Q: What does DFT-r2SCAN give for Ca3 In3 Mg1 (#12)?
A: The plasma energy is 3.24 eV, the square root of the mean-square Fermi velocity is 4.34 ×10⁵ m/s, the figure of merit ρ0λ is 21.7 ×10⁻¹⁶ Ω m², the lowest Drude plasma frequency is 2.48 eV, the maximum plasma energy ħω_p is 4.27 eV and the electrical resistivity times electron mean free path (ρ·λ) for transport along the best axis is 13.1 ×10⁻¹⁶ Ω m².

Task: estimate the DFT-r2SCAN result for Mg4 Y3 (#139).
Answer: plasma energy 3.91 eV, square root of the mean-square Fermi velocity 4.57 ×10⁵ m/s, figure of merit ρ0λ 15.6 ×10⁻¹⁶ Ω m², lowest Drude plasma frequency 2.95 eV, maximum plasma energy ħω_p 4.31 eV and electrical resistivity times electron mean free path (ρ·λ) for transport along the best axis 13.2 ×10⁻¹⁶ Ω m²

Q: What does DFT-r2SCAN give for Ni2 Pt1 Ti1 (#63)?
A: The plasma energy is 2.21 eV, the square root of the mean-square Fermi velocity is 2.88 ×10⁵ m/s, the figure of merit ρ0λ is 40.9 ×10⁻¹⁶ Ω m², the lowest Drude plasma frequency is 1.88 eV, the maximum plasma energy ħω_p is 2.52 eV and the electrical resistivity times electron mean free path (ρ·λ) for transport along the best axis is 23.0 ×10⁻¹⁶ Ω m².

Task: estimate the DFT-r2SCAN result for Ag2 Au1 Mg4 (#166).
Answer: plasma energy 5.77 eV, square root of the mean-square Fermi velocity 10.1 ×10⁵ m/s, figure of merit ρ0λ 15.7 ×10⁻¹⁶ Ω m², lowest Drude plasma frequency 4.21 eV, maximum plasma energy ħω_p 6.41 eV and electrical resistivity times electron mean free path (ρ·λ) for transport along the best axis 12.9 ×10⁻¹⁶ Ω m²